We ran r2SCAN on HSE06 geometries on a Pd$_{Si}$ center in silicon (charge +1, spin 1/2, about C3v symmetry, nucleus: Pd with 4 Si at 2.38 to 2.40 Å, part of the defect, 2.4 Å from the atom with the most spin) (remark: transition-metal guests' couplings missed their lab check; the orbital term is left out, and may be large) and found that its anisotropic hyperfine parameter b for ¹⁰⁵Pd (A∥ = a + 2b) is -22.2 MHz.